Simulation summary

## Sr2HfTiO6 [#87]
SevenNet-0 (machine-learned potential) results
cell volume per atom: 13.1 Å³ per atom